At the DFT-r2SCAN level, tetragonal YCo₂P₂ (102) in I4/mmm shows a work function of 4.06 eV.
At the DFT-r2SCAN level, orthorhombic WNiPd (013) in Pmmn (spin-restricted) shows a work function of 4.69 eV.
At the DFT-r2SCAN level, the (100) surface of Cu6NbO8 in I422 shows a work function of 5.08 eV.
At the DFT-r2SCAN level, tetragonal Ti₂MoBe (103) in P4/mmm shows a work function of 4.19 eV.
According to DFT-r2SCAN, cubic Mg₁₃In₄Al₁₂ (110) in I4̄3m has a work function of 3.84 eV.
According to r2SCAN+rVV10, rhombohedral Li₂CaRh₂Ga₂ (101̄7) in R3̄m has a work function of 3.00 eV.
At the DFT-r2SCAN level, the (10-12) surface of HgHf2Zr2N3 in P63/mmc shows a work function of 3.07 eV.
At the DFT-r2SCAN level, the (10-13) surface of Mo3N2 in P63/mmc shows a work function of 4.44 eV.